Relaxed structures from a DFT study of one NH3 molecule in amorphous GeSe2

They can include metastable forms, forms that only their symmetry keeps from distorting, and reference structures, such as a clean host or a free molecule. Many lattices were held, and may come from another functional. Learned potentials proposed many of the starting structures, and made any amorphous part.

A cell of the film with one added NH3 (34 Ge, 3 H, 1 N and 68 Se atoms), relaxed in r2SCAN+rVV10:
106
Lattice="14.85 -0.4396 0.6758 -0.4417 14.331 0.0771 0.707 0.0677 14.2996" pbc="T T T"
Se 12.555 0.245 0.645
Se 2.862 3.977 0.872
Se 13.364 5.999 0.93
Se 6.659 3.292 0.964
Se 0.201 9.749 1.015
Ge 4.412 2.131 1.414
Ge 12.922 8.25 1.504
Se 10.2 3.256 1.643
Se 8.524 9.68 2.132
Ge 12.204 4.399 2.32
Se 2.957 12.981 2.349
H 11.848 12.203 2.432
Se 6.33 6.909 2.604
Se 14.171 3.148 2.674
H 13.288 11.425 2.663
Ge 13.229 0.985 2.825
Ge 8.791 7.229 2.789
Ge 6.257 4.602 2.921
Ge 5.204 11.923 2.892
Se 0.165 0.068 2.991
Se 3.113 8.467 2.974
N 12.677 12.158 3.026
Se 9.881 -0.219 3.082
Ge 0.793 8.898 3.143
Se 11.727 8.723 3.505
Se 1.702 1.786 3.591
Se 6.247 -0.117 3.673
Se 4.034 4.238 3.752
H 12.368 11.87 3.953
Se 7.864 3.672 4.397
Se 11.266 4.97 4.442
Se 11.526 0.787 4.48
Se 14.769 6.374 4.558
Ge 12.5 6.923 4.839
Se 0.411 10.529 4.827
Ge 7.83 13.794 4.872
Se 3.272 7.89 5.245
Se 3.943 11.843 5.319
Se 8.293 7.512 5.531
Se 7.93 11.488 5.515
Ge 1.122 2.147 5.882
Ge 2.455 10.025 5.943
Ge 4.366 3.73 6.043
Ge 7.688 5.247 6.133
Se 9.011 0.839 6.616
Se 5.186 1.675 6.7
Se 13.634 2.264 6.715
Ge 5.92 11.408 6.718
Se 1.762 0.023 6.771
Se 2.128 4.074 6.843
Se 12.1 7.737 7.03
Se 5.586 5.453 7.196
Se 5.743 9.146 7.328
Ge 9.836 7.164 7.356
Se 9.423 4.849 7.703
Se 0.356 7.23 8.223
Se 2.105 10.728 8.167
Se 12.56 13.105 8.188
Se 5.509 13.128 8.262
Ge 7.936 0.038 8.591
Ge 13.197 1.057 8.712
Ge 5.094 2.696 8.997
Ge 1.545 0.375 9.08
Ge 0.324 9.448 9.147
Se 9.261 8.51 9.235
Se 3.891 7.105 9.566
Se 11.212 1.929 9.658
Ge 5.718 8.642 9.662
Se 12.909 9.833 9.757
Se 7.251 1.845 9.91
Se 3.75 0.473 10.049
Se 7.548 7.162 10.098
Se 8.75 12.926 10.114
Se 0.569 5.954 10.182
Ge 13.167 12.141 10.24
Se 14.855 1.624 10.342
Se 0.531 12.772 10.377
Se 5.803 10.758 10.636
Ge 10.689 0.077 11.099
Ge 2.206 7.406 11.171
Se 12.05 6.999 11.411
Se 1.007 9.413 11.412
Se 2.387 3.526 11.579
Se 9.131 4.244 11.89
Se 5.874 4.546 11.853
Se 11.93 12.999 12.064
Ge 3.229 1.421 12.223
Se 9.404 9.77 12.452
Ge 11.119 5.178 12.636
Se 12.888 3.571 12.801
Ge 3.862 4.781 12.998
Ge 5.47 10.667 12.991
Se 3.297 11.605 12.972
Se 9.853 0.857 13.206
Ge 11.131 8.319 13.159
Se 5.36 0.95 13.313
Se 2.855 6.923 13.363
Ge 7.577 5.402 13.463
Se 1.883 0.248 13.768
Se 6.017 8.628 14.08
Se 7.072 12.076 14.077
Ge 11.749 1.99 14.163
Se 12.711 9.772 14.174
Ge 8.061 9.879 14.431
Ge 3.497 13.476 14.385
Se 10.53 6.518 14.587

A cell of the film with one added NH3 (34 Ge, 3 H, 1 N and 68 Se atoms), relaxed in r2SCAN+rVV10:
106
Lattice="14.85 -0.4396 0.6758 -0.4417 14.331 0.0771 0.707 0.0677 14.2996" pbc="T T T"
Ge 4.827 1.884 0.536
Se 2.948 3.372 0.605
Se 6.86 3.024 0.989
Se 13.307 6.024 0.962
Se 0.105 9.738 1.009
Se 10.274 3.247 1.625
Ge 12.832 8.262 1.552
Se 8.891 9.238 1.913
Se 4.189 0.157 2.046
Ge 12.219 4.449 2.372
Se 6.303 6.638 2.464
Ge 13.052 1.046 2.627
Se 14.135 3.147 2.788
Ge 8.787 6.821 2.77
Ge 6.139 4.352 2.907
Se 3.076 8.524 2.917
H 6.904 9.705 3.043
Ge 5.303 11.817 2.998
Ge 0.766 9.007 3.144
Se 10.841 0.924 3.537
Se 1.392 1.515 3.537
Se 3.889 3.932 3.524
Se 11.685 8.766 3.583
Se 6.888 13.664 3.606
N 6.294 10.135 3.759
Se 14.105 13.868 3.81
H 5.608 9.441 4.078
Se 7.771 3.594 4.445
Se 11.287 4.985 4.502
H 6.916 10.354 4.553
Se 10.721 13.078 4.627
Se 14.778 6.513 4.683
Se 0.525 10.804 4.668
Ge 12.478 6.972 4.91
Se 3.392 8.175 5.228
Ge 8.459 13.268 5.321
Se 8.146 7.508 5.4
Se 4.145 12.044 5.389
Ge 0.814 2.113 5.797
Ge 4.141 3.696 5.871
Ge 2.48 10.304 5.921
Ge 7.448 5.277 6.064
Se 8.152 11.227 6.471
Se 5.024 1.7 6.598
Se 13.333 2.184 6.62
Se 1.882 4.097 6.577
Se 1.526 0.042 6.711
Se 8.991 0.798 6.748
Se 5.257 5.597 6.858
Se 11.968 7.658 7.117
Ge 5.874 11.477 7.063
Ge 9.655 7.183 7.293
Se 5.369 9.256 7.623
Se 9.094 4.917 7.736
Se 1.967 11.105 8.097
Se 0.522 7.486 8.171
Se 12.351 13.073 8.212
Se 5.363 13.24 8.491
Ge 7.822 0.143 8.701
Ge 13.005 1.046 8.672
Ge 4.86 2.784 8.853
Ge 1.423 0.496 9.018
Se 9.205 8.628 9.136
Ge 0.414 9.6 9.178
Se 11.063 1.94 9.693
Se 7.085 2.08 9.777
Se 3.582 0.749 9.928
Se 4.06 7.051 9.869
Se 12.946 9.851 9.871
Ge 5.626 8.817 9.952
Se 0.803 5.926 10.056
Se 14.686 1.707 10.233
Se 7.528 7.4 10.205
Ge 13.089 12.186 10.256
Se 8.488 13.037 10.341
Se 0.447 12.917 10.393
Se 5.323 10.912 10.997
Ge 10.598 0.106 11.156
Se 12.083 6.899 11.244
Ge 2.207 7.436 11.262
Se 1.242 9.567 11.41
Se 9.042 4.256 11.62
Se 5.663 4.346 11.821
Se 1.713 3.81 11.85
Se 11.851 13.03 12.09
Ge 3.302 1.808 12.236
Se 9.6 9.819 12.302
Ge 11.026 5.146 12.47
Se 12.834 3.631 12.701
Ge 3.596 4.767 12.908
Se 5.886 0.472 12.963
Ge 11.241 8.263 12.98
Se 9.831 0.93 13.273
Ge 7.469 5.24 13.265
Ge 5.599 10.63 13.343
Se 2.868 6.969 13.503
Se 1.616 14.338 13.556
Se 6.264 8.453 13.975
Ge 11.808 2.009 14.071
Se 12.762 9.698 14.096
Ge 8.319 9.688 14.291
Se 3.562 11.281 14.337
Se 7.386 11.903 14.288
Ge 3.71 13.648 14.3
Se 10.42 6.508 14.365
Se 13.54 0.484 14.646

A cell of the film with one added NH3 (34 Ge, 3 H, 1 N and 68 Se atoms), relaxed in r2SCAN+rVV10:
106
Lattice="14.85 -0.4396 0.6758 -0.4417 14.331 0.0771 0.707 0.0677 14.2996" pbc="T T T"
Ge 2.47 13.18 0.67
Se 3.051 4.365 0.818
Se 0.243 9.458 0.916
Ge 4.324 2.207 1.016
Se 6.693 3.21 0.988
Se 13.319 6.024 0.965
H 0.467 11.742 1.421
Se 10.216 3.304 1.535
Ge 12.831 8.276 1.468
N 1.025 12.491 1.867
Se 8.496 9.651 2.151
H 0.375 13.236 2.183
Se 4.044 13.656 2.306
Ge 12.107 4.537 2.364
Ge 12.937 1.173 2.641
Se 6.238 6.802 2.618
Ge 5.647 11.714 2.722
H 1.42 12.078 2.724
Ge 8.682 7.188 2.82
Ge 6.203 4.479 2.936
Se 3.077 8.238 2.944
Se 13.993 3.251 2.951
Ge 0.783 8.752 3.121
Se 10.644 0.798 3.173
Se 11.73 8.884 3.471
Se 1.338 1.575 3.624
Se 3.974 4.084 3.736
Se 6.835 13.741 3.654
Se 10.591 12.848 3.983
Se 14.244 -0.228 4.099
Se 7.832 3.605 4.438
Se 11.068 5.158 4.421
Se 14.614 6.377 4.708
Se 0.556 10.548 4.674
Ge 12.362 7.071 4.861
Se 3.281 7.846 5.249
Se 4.263 11.717 5.23
Ge 8.54 13.1 5.161
Se 8.03 7.518 5.483
Ge 2.592 10.061 5.859
Ge 0.967 2.152 5.95
Ge 4.316 3.584 6.014
Ge 7.603 5.218 6.126
Se 8.24 10.978 6.128
Se 5.171 1.536 6.644
Se 9.372 0.529 6.655
Se 1.679 0.053 6.819
Se 13.518 2.335 6.847
Se 2.088 4.048 6.799
Ge 6.019 11.233 6.869
Se 11.856 7.976 6.986
Se 5.497 5.326 7.182
Ge 9.603 7.325 7.323
Se 5.432 9.058 7.516
Se 9.336 4.997 7.735
Se 0.333 7.36 8.002
Se 2.028 10.904 8
Se 12.505 13.154 8.241
Se 5.625 13.072 8.278
Ge 8.089 -0.058 8.569
Ge 13.157 1.086 8.823
Ge 5.161 2.575 8.941
Ge 0.289 9.553 8.973
Ge 1.538 0.394 9.148
Se 9.033 8.718 9.164
Se 3.782 6.958 9.527
Se 7.412 1.877 9.7
Se 12.859 9.881 9.662
Se 11.148 1.884 9.768
Ge 5.569 8.522 9.832
Se 0.385 6.03 9.94
Se 3.75 0.407 10.105
Se 7.543 7.252 10.287
Ge 13.146 12.153 10.257
Se 8.701 12.857 10.271
Se 14.847 1.63 10.438
Se 0.526 12.75 10.38
Se 5.306 10.67 10.757
Ge 2.032 7.407 11.008
Ge 10.68 0.007 11.184
Se 1.013 9.5 11.217
Se 11.907 7.077 11.286
Se 2.404 3.54 11.609
Se 5.884 4.983 11.739
Se 9.042 4.264 11.917
Se 11.974 12.985 12.127
Ge 3.509 1.543 12.24
Se 9.4 9.879 12.457
Ge 11.023 5.269 12.565
Se 12.848 3.738 12.659
Ge 3.843 4.975 12.886
Se 5.68 1.484 12.97
Ge 11.115 8.392 13.087
Ge 5.399 10.649 13.132
Se 2.64 7.007 13.212
Se 9.915 0.861 13.284
Se 3.232 11.604 13.294
Ge 7.539 5.406 13.558
Se 2.175 0.586 13.997
Ge 11.847 2.079 14.017
Se 6.022 8.594 14.124
Se 12.723 9.813 14.112
Se 7.093 12.05 14.096
Ge 8.072 9.852 14.427
Se 10.501 6.617 14.534
Se 13.695 0.682 14.613

A cell of the film with one added NH3 (34 Ge, 3 H, 1 N and 68 Se atoms), relaxed in r2SCAN+rVV10:
106
Lattice="14.85 -0.4396 0.6758 -0.4417 14.331 0.0771 0.707 0.0677 14.2996" pbc="T T T"
Se 2.928 4.2 0.947
Se 13.444 6.104 0.926
Se 0.173 9.864 0.881
Se 6.669 3.156 1.033
Ge 4.308 2.191 1.388
Ge 12.906 8.371 1.371
Se 10.289 3.432 1.547
Se 8.7 9.467 1.789
Ge 6.168 13.274 2.134
H 5.568 10.736 2.155
Ge 12.234 4.608 2.336
Se 3.633 13.215 2.364
Se 6.263 6.782 2.559
Ge 12.988 1.165 2.721
Ge 8.737 7.078 2.713
Se 3.049 8.434 2.843
N 6.099 11.296 2.827
Se 14.075 3.253 2.925
H 7.023 10.857 2.936
Ge 6.246 4.48 2.97
Ge 0.775 9.067 3.019
Se 10.669 0.987 3.336
Se 11.652 8.935 3.314
Se 1.4 1.548 3.634
H 5.587 11.26 3.721
Se 4.026 4.061 3.806
Se 14.457 -0.348 3.886
Se 10.249 12.988 4.002
Se 6.843 -0.051 4.342
Se 11.206 5.216 4.404
Se 7.892 3.636 4.453
Se 14.661 6.64 4.598
Se 0.563 10.831 4.58
Ge 12.393 7.215 4.76
Se 3.19 7.968 5.141
Se 8.114 7.55 5.384
Se 4.085 11.875 5.438
Ge 8.349 13.39 5.361
Ge 2.467 10.15 5.843
Ge 0.978 2.082 5.961
Ge 4.341 3.593 6.113
Ge 7.656 5.278 6.102
Se 8.069 11.156 6.099
Se 1.708 -0.009 6.841
Se 5.185 1.571 6.844
Se 13.514 2.221 6.842
Se 2.074 4.016 6.809
Se 9.45 0.624 6.95
Se 11.892 8.11 6.897
Ge 5.877 11.309 6.952
Se 5.54 5.411 7.147
Ge 9.676 7.37 7.23
Se 5.441 9.02 7.357
Se 9.437 5.04 7.651
Se 0.28 7.221 8.127
Se 1.956 10.778 8.061
Se 12.507 13.077 8.306
Se 5.615 13.1 8.469
Ge 8.063 -0.018 8.767
Ge 13.141 1.02 8.849
Ge 5.104 2.631 9.115
Se 9.019 8.689 9.1
Ge 0.257 9.428 9.066
Ge 1.508 0.327 9.163
Se 3.808 6.724 9.52
Ge 5.548 8.352 9.63
Se 11.172 1.866 9.847
Se 12.839 9.816 9.774
Se 7.281 1.836 9.982
Se 0.406 5.923 10.079
Se 7.559 7.167 10.126
Se 3.701 0.441 10.162
Ge 13.148 12.096 10.334
Se 14.838 1.578 10.444
Se 0.529 12.704 10.445
Se 8.725 12.855 10.37
Se 5.074 10.427 10.569
Ge 2.12 7.301 11.041
Se 11.908 6.947 11.141
Ge 10.709 -0.006 11.28
Se 1.06 9.373 11.288
Se 2.326 3.534 11.703
Se 9.099 4.156 11.911
Se 5.872 4.595 11.896
Se 9.45 9.775 12.233
Se 12 12.961 12.207
Ge 3.215 1.45 12.317
Ge 11.084 5.19 12.518
Se 12.905 3.667 12.684
Ge 11.182 8.329 12.924
Ge 5.337 10.493 12.908
Ge 3.843 4.848 13.021
Se 5.427 1.082 13.244
Se 3.276 11.632 13.186
Se 2.786 6.974 13.262
Se 9.929 0.844 13.377
Ge 7.6 5.294 13.546
Se 7.08 11.892 13.704
Se 12.776 9.783 13.914
Se 2.041 0.284 14.011
Se 6.025 8.475 13.968
Ge 11.858 2.085 14.095
Ge 8.083 9.736 14.161
Se 10.591 6.594 14.427
Ge 3.737 13.569 14.448
Se 13.633 0.623 14.712

A cell of the film with one added NH3 (34 Ge, 3 H, 1 N and 68 Se atoms), relaxed in r2SCAN+rVV10:
106
Lattice="14.85 -0.4396 0.6758 -0.4417 14.331 0.0771 0.707 0.0677 14.2996" pbc="T T T"
Se 6.663 3.246 0.832
Se 2.858 4.02 0.751
Se 13.311 6.122 0.781
Se 0.254 9.664 0.757
Ge 4.385 2.14 1.243
Ge 12.87 8.4 1.326
H 13.523 12.189 1.291
Se 10.265 3.27 1.409
N 12.812 11.661 1.794
H 11.951 12.204 1.829
Se 8.491 9.676 2.01
Ge 12.172 4.545 2.159
Se 3.464 13.202 2.297
Ge 13.097 1.133 2.465
Se 6.295 6.838 2.493
Ge 5.528 11.73 2.644
Se 14.076 3.261 2.715
Ge 8.762 7.219 2.659
H 13.14 11.492 2.743
Ge 6.242 4.527 2.798
Se 3.09 8.329 2.78
Ge 0.792 8.873 2.911
Se 10.839 0.864 3.224
Se 11.74 8.905 3.36
Se 1.5 1.68 3.456
Se 14.687 -0.319 3.556
Se 4.004 4.13 3.609
Se 6.654 13.825 3.551
Se 11.139 5.125 4.229
Se 10.606 12.957 4.189
Se 7.839 3.586 4.278
Se 14.675 6.437 4.46
Se 0.512 10.622 4.502
Ge 12.413 7.054 4.665
Ge 8.392 13.208 5.023
Se 3.225 7.872 5.079
Se 4.18 11.729 5.123
Se 8.121 7.474 5.354
Ge 2.492 10.066 5.694
Ge 0.993 2.066 5.782
Ge 4.327 3.567 5.888
Se 8.146 11.038 5.931
Ge 7.629 5.185 5.985
Se 5.175 1.515 6.519
Se 9.181 0.596 6.588
Se 13.513 2.148 6.591
Se 2.086 3.976 6.673
Ge 5.948 11.212 6.728
Se 1.256 14.288 6.727
Se 11.95 7.852 6.852
Se 5.517 5.318 7.039
Ge 9.702 7.212 7.171
Se 5.445 8.992 7.311
Se 9.386 4.885 7.551
Se 2.056 10.808 7.901
Se 0.402 7.244 8.004
Se 12.488 13.02 8.087
Se 5.523 13.019 8.177
Ge 7.967 -0.092 8.5
Ge 13.124 0.971 8.608
Ge 5.083 2.559 8.818
Ge 0.352 9.46 8.926
Ge 1.494 0.307 8.968
Se 9.088 8.566 9.035
Se 3.859 6.859 9.506
Se 11.149 1.818 9.593
Ge 5.628 8.457 9.624
Se 12.912 9.763 9.595
Se 7.251 1.775 9.725
Se 3.693 0.377 9.958
Se 0.427 5.978 9.981
Se 7.547 7.094 10.019
Ge 13.124 12.059 10.129
Se 8.66 12.815 10.136
Se 14.803 1.556 10.216
Se 0.493 12.703 10.264
Se 5.552 10.607 10.541
Ge 10.664 -0.043 11.026
Ge 2.122 7.334 11.002
Se 11.866 6.985 11.104
Se 1.109 9.442 11.172
Se 2.304 3.449 11.486
Se 5.812 4.493 11.721
Se 9.035 4.146 11.768
Se 11.924 12.9 11.977
Ge 3.226 1.381 12.123
Se 9.336 9.751 12.276
Ge 10.996 5.2 12.402
Se 12.834 3.697 12.508
Ge 3.79 4.756 12.85
Ge 11.104 8.31 12.92
Ge 5.436 10.599 12.916
Se 3.304 11.601 13.035
Se 9.916 0.809 13.138
Se 5.415 0.998 13.108
Se 2.74 6.873 13.208
Ge 7.512 5.35 13.331
Se 2.031 0.247 13.834
Ge 11.838 2.048 13.875
Se 6.011 8.569 13.991
Se 12.592 9.82 13.951
Se 7.077 12.022 13.952
Ge 8.067 9.822 14.287
Ge 3.702 13.511 14.345
Se 13.681 0.651 14.434
Se 10.464 6.534 14.363

A cell of the film with one added NH3 (34 Ge, 3 H, 1 N and 68 Se atoms), relaxed in r2SCAN+rVV10:
106
Lattice="14.85 -0.4396 0.6758 -0.4417 14.331 0.0771 0.707 0.0677 14.2996" pbc="T T T"
Se 9.637 6.222 0.524
Se 6.714 3.394 0.842
Se 2.888 4.163 0.808
Se 11.315 9.768 0.799
Se 13.203 6.213 1.198
Se -0.016 9.791 1.154
Ge 4.43 2.269 1.269
Se 10.293 3.196 1.621
Ge 12.702 8.356 2.061
Ge 12.18 4.459 2.437
Se 3.433 13.445 2.382
Se 8.023 9.899 2.509
Ge 13.127 1.082 2.553
Ge 5.441 11.888 2.735
Se 14.142 3.207 2.76
Se 6.324 6.908 2.765
Se 3.062 8.542 2.833
Ge 6.302 4.574 2.869
Ge 8.724 7.473 2.947
Ge 0.772 8.925 3.211
Se 10.883 0.831 3.336
Se 1.515 1.616 3.459
Se 14.694 -0.392 3.631
Se 4.043 4.098 3.605
Se 6.771 13.902 3.599
Se 0.022 6.805 4.054
Se 11.834 8.762 4.234
Se 10.684 12.922 4.301
Se 7.869 3.609 4.359
Se 11.215 4.945 4.545
Se 0.517 10.639 4.828
Se 3.535 8.165 5.111
Ge 8.471 13.245 5.103
Ge 12.592 6.747 5.21
Se 4.286 11.995 5.197
Se 8.366 7.424 5.682
Ge 0.971 2.087 5.764
Ge 2.659 10.291 5.767
Ge 4.302 3.622 5.915
Ge 7.586 5.169 6.096
Se 8.2 11.119 6.093
Se 9.201 0.689 6.631
Se 5.232 1.635 6.625
Se 13.505 2.173 6.575
Se 2.049 4.021 6.628
Se 1.743 0.02 6.661
Ge 5.997 11.338 6.832
Se 5.392 5.526 6.881
Se 5.592 9.079 7.392
Se 12.181 7.013 7.53
Ge 9.81 6.864 7.564
Se 9.092 4.619 7.836
Se 0.717 7.436 7.821
Se 2.348 10.983 7.991
Se 12.552 13.099 8.24
Se 5.562 13.086 8.342
Ge 7.993 0.029 8.557
Ge 13.135 1.044 8.64
Ge 0.535 9.641 8.769
Ge 5.094 2.687 8.902
Ge 1.505 0.424 8.964
Se 13.15 9.927 9.1
Se 9.275 8.29 9.4
Se 11.21 2.06 9.594
Se 3.914 6.889 9.582
Ge 5.609 8.569 9.722
Se 7.261 1.883 9.802
Se 0.361 6.168 9.764
Se 3.717 0.518 9.957
Se 14.848 1.703 10.191
Se 7.428 7.103 10.226
Se 8.717 13.005 10.208
Ge 13.193 12.027 10.345
Se 0.581 12.866 10.339
Se 5.504 10.693 10.692
Ge 2.074 7.378 10.948
Ge 10.676 0.233 11.024
Se 1.272 9.581 11.052
Se 2.3 3.535 11.547
Se 9.165 4.493 11.723
Se 5.822 4.529 11.8
Se 12.172 7.309 11.891
H 13.725 9.767 12.037
Se 11.897 13.197 12.001
Ge 3.234 1.458 12.143
H 12.206 10.397 12.249
N 13.194 10.636 12.152
Se 12.912 3.803 12.75
Ge 11.096 5.326 12.702
Se 9.309 9.655 12.741
Ge 3.779 4.845 12.891
H 13.476 11.05 13.043
Se 5.412 1.032 13.127
Se 9.889 1.069 13.137
Ge 5.339 10.636 13.063
Se 2.607 6.922 13.183
Ge 7.521 5.52 13.349
Se 3.204 11.621 13.267
Ge 10.958 8.27 13.685
Se 2.005 0.349 13.842
Ge 11.869 2.083 14.01
Se 6.985 12.094 14.039
Se 5.9 8.627 14.185
Ge 3.661 13.625 14.424
Se 13.638 0.582 14.531
Ge 7.886 9.93 14.633

A cell of the film with one added NH3 (34 Ge, 3 H, 1 N and 68 Se atoms), relaxed in r2SCAN+rVV10:
106
Lattice="14.4029 -0.4137 -0.1666 -0.4284 14.7986 0.2895 -0.1702 0.2859 14.8278" pbc="T T T"
Se 12.714 0.241 -0.097
Ge 5.505 6.911 0.235
Se 5.307 4.528 0.471
Se 8.896 5.505 0.481
Se 9.069 12.771 0.867
Se 9.634 1.997 1.009
Se 5.719 11.422 1.201
Se 0.682 12.62 1.251
Se 12.723 5.121 1.433
Ge 6.889 13.459 1.393
Ge 3.402 8.23 1.955
Se 13.542 8.963 2.205
Se 5.665 7.756 2.472
Se 0.681 1.434 2.559
Se 1.822 6.581 2.569
Ge 5.02 4.336 2.832
Ge 12.512 6.937 2.943
Se 11.608 -0.236 3.079
Se 7.35 -0.015 3.062
Se 4.491 2.006 3.133
Se 2.591 10.132 3.052
Ge 4.463 11.569 3.202
Se 3.379 13.654 3.322
Se 7.098 4.714 3.92
Se 10.375 7.261 3.962
Ge 2.276 2.069 4.124
Ge 3.237 5.493 4.079
Ge 13.769 -0.044 4.252
Se -0.296 12.759 4.491
Se 13.748 6.402 4.917
Se 5.966 11.085 4.961
Ge 10.525 0.089 5.122
Se 11.318 3.532 5.136
Se 9.36 2.214 5.226
Ge 6.684 13.335 5.235
Ge 1.853 13.362 5.178
Se 1.784 4.081 5.25
Ge 6.293 1.808 5.374
Se 4.302 6.875 5.675
Ge 11.812 7.402 5.882
Se 2.258 0.659 6.029
Ge 6.027 5.221 6.004
Se 12.042 9.778 6
Se 8.868 12.913 5.974
Se 1.578 9.987 6.63
Se 12.323 0.277 6.701
Se 5.265 14.464 6.746
Se 2.751 11.985 6.93
Se 5.207 3.251 7.016
Se 7.884 6.219 7.089
Ge 11.725 4.05 7.442
Ge 13.893 10.091 7.491
Se 14.017 3.539 7.82
Se 11.202 6.336 7.903
Se 5.172 8.927 8.093
Se 1.819 6.697 8.177
Se 10.293 11.437 8.462
Ge 10.936 0.733 8.609
Se -0.248 12.689 8.562
Se 8.677 0.069 8.944
Ge 6.786 7.322 8.862
Se 10.443 3.021 9.134
Se 6.602 11.476 9.094
Ge 3.715 7.559 9.35
Se 13.25 8.673 9.284
Ge 12.103 12.412 9.53
Ge 8.593 12.594 9.704
Ge 0.697 7.749 9.996
Se 2.504 3.963 10.078
Se 5.288 5.932 10.079
Se 8.61 8.241 10.072
Ge 0.161 4.306 10.28
Se 2.02 14.907 10.35
Se 11.904 14.491 10.588
Ge 7.374 10.107 10.897
H 12.558 10.3 10.853
Se 2.562 8.807 11.005
N 12.214 11.234 11.13
Se 13.905 5.849 11.245
Se 5.643 14.829 11.185
Ge 1.942 2.054 11.363
H 11.276 11.157 11.555
Se 14.094 2.214 11.727
H 12.867 11.641 11.819
Se 8.758 11.758 11.945
Ge 3.493 14.562 12.185
Se 9.575 0.531 12.361
Se 5.666 9.428 12.374
Se 7.211 3.45 12.487
Ge 7.266 1.062 12.661
Se -0.176 13.834 12.704
Se 11.002 4.398 12.886
Se 3.421 12.352 13.084
Se 3.25 1.563 13.289
Se 7.027 7.726 13.469
Se 11.372 8.135 13.531
Se 0.4 10.019 13.504
Ge 1.19 12.271 13.873
Ge 8.996 3.767 14.026
Se 3.322 8.317 14.416
Se 11.431 11.457 14.533
Ge 10.165 0.349 14.647
Ge 11.016 6.047 14.588
Ge 13.042 13.195 14.608
Se 6.127 0.715 14.702
Ge 12.859 9.556 14.748

A cell of the film with one added NH3 (34 Ge, 3 H, 1 N and 68 Se atoms), relaxed in r2SCAN+rVV10:
106
Lattice="14.4029 -0.4137 -0.1666 -0.4284 14.7986 0.2895 -0.1702 0.2859 14.8278" pbc="T T T"
Se 6.259 0.304 -0.035
Ge 5.555 6.773 0.353
Se 8.985 5.42 0.617
Se 5.559 4.388 0.727
Se 9.087 12.612 0.811
Se 0.549 12.652 0.893
Se 9.671 1.843 1.133
Se 5.666 11.283 1.119
Ge 6.9 13.267 1.337
Se 12.875 5.125 1.494
Ge 3.386 8.099 2.004
Se 13.45 9.03 2.096
Se 1.788 1.651 2.242
Se 5.666 7.736 2.553
Ge 13.883 0.157 2.814
Se 1.962 6.403 2.833
Se 2.47 10.094 2.833
Ge 12.586 6.987 2.942
Ge 5.391 4.396 3.098
Ge 4.358 11.493 3.087
Se 3.324 13.614 3.128
Se 11.272 -0.183 3.208
Se 7.018 14.427 3.402
Se 5.135 1.993 3.548
Se 10.445 7.186 3.984
Se 7.449 4.923 4.14
Ge 2.784 2.073 4.257
Ge 3.514 5.466 4.305
Se -0.419 13.147 4.343
H -0.014 2.723 4.397
N 13.9 1.438 4.463
H 12.942 1.711 4.726
Se 13.916 6.754 4.909
Se 5.757 10.844 4.909
Ge 1.79 13.413 5.004
Ge 10.009 -0.118 5.125
Ge 6.654 12.983 5.25
Se 11.384 3.568 5.292
H -0.032 1.446 5.446
Se 8.785 1.978 5.418
Se 2.173 3.979 5.518
Ge 6.437 1.601 5.722
Se 4.548 6.839 5.927
Ge 11.878 7.517 5.875
Se 2.419 0.596 6.04
Se 11.755 9.879 6.141
Ge 6.356 5.269 6.227
Se 1.166 10.051 6.247
Se 8.74 12.594 6.24
Se 2.565 11.874 6.682
Se 5.262 14.247 6.74
Se 11.8 0.312 6.824
Se 5.61 3.23 7.275
Ge 11.825 4.194 7.427
Se 8.095 6.374 7.384
Ge 13.708 10.241 7.455
Se 14.009 3.386 7.95
Se 11.615 6.526 7.995
Se 1.78 6.837 8.192
Se -0.346 12.965 8.172
Se 5.177 8.998 8.296
Ge 11.914 13.222 8.675
Ge 10.772 1.111 8.889
Se 8.615 0.176 9.031
Se 10.4 11.483 9.004
Ge 6.83 7.439 9.079
Se 10.341 3.379 9.161
Se 6.604 11.539 9.195
Ge 3.691 7.545 9.448
Se 13.456 9.273 9.612
Ge 8.544 12.707 9.928
Se 2.375 0.283 10.024
Ge 0.61 7.912 9.983
Se 5.314 5.922 10.12
Se 12.399 -0.024 10.192
Se 2.518 4.093 10.279
Ge 0.157 4.394 10.349
Se 8.596 8.414 10.331
Se 5.944 0.14 10.924
Se 13.696 5.969 11.092
Ge 7.253 10.243 11.112
Se 2.538 8.678 11.159
Ge 1.892 2.133 11.468
Se 14.084 2.366 11.876
Se 8.436 11.996 12.2
Ge 3.36 14.568 12.151
Se -0.408 13.435 12.258
Se 9.463 0.562 12.418
Se 5.576 9.348 12.533
Ge 7.155 1.069 12.733
Se 7.148 3.459 12.657
Se 3.319 12.303 12.892
Se 11.016 4.217 13.018
Se 3.1 1.443 13.391
Se 11.391 7.919 13.463
Se 0.464 9.799 13.522
Se 7.028 7.68 13.572
Ge 1.059 12.122 13.582
Ge 8.993 3.66 14.174
Se 11.32 11.236 14.178
Ge 12.881 13.003 14.192
Se 12.475 0.349 14.436
Se 3.289 7.971 14.496
Ge 12.815 9.446 14.606
Ge 10.117 0.237 14.664
Ge 11.088 5.917 14.667
